| Compound | Symmetry | Case | Method | Remark | Result | observed |
|---|---|---|---|---|---|---|
| LaRhP | No. 109 | -1.6% axial strain in the [110] direction | HISS+SOC | - | calculated band gap Eg 0.00 eV | unstrained LaRhP (I41md): band gap = 0 eV (a metal, no gap) |
| ZrW | No. 227 | - | HSE | - | calculated band gap Eg 0.00 eV | - |
| TiNiCu₂ | No. 129 | - | DFT-LDA | - | DOS near EF (about ±0.2 eV) 0.515 states/eV per atom | - |
| HfScAu₈Zn₂ | No. 2 | - | r²SCAN | - | average distance from Sc to its 10 nearest neighbors 2.885 Å | - |
| ZrAl₂ | No. 191 | - | SevenNet-0 (machine-learned potential) | - | maximum phonon frequency at Γ (simulation cell) 336.6 1/cm | - |
| K2NaAs | F-43m | - | RPA@r2SCAN | - | E_form -0.45 eV/atom | - |
| TaIrCu₄ | No. 216 | - | HSE | doubtful: it includes the strain energy of another functional's geometry | E_form -0.14 eV/atom | - |
| Au₂AsPS₈ | No. 5 | - | GGA-PBEsol | - | cell volume per atom 22.9 A^3/atom | - |
| Ag2Zn5Al | I4/mmm | - | r²SCAN | - | cell volume per atom 15.1 A^3/atom | - |
| PdCu₃ | No. 139 | - | RPA@r2SCAN | - | E_form -0.12 eV/atom | - |
| HfPtS₄ | No. 164 | +2% isotropic strain within the (0001) plane | r2SCAN+D3(BJ) | without LO-TO splitting | highest optical phonon frequency at Γ 333 1/cm | - |
| Zr₃Ti₃Ge₂P | No. 189 | - | GGA-PBEsol | - | bulk modulus K 150 GPa | - |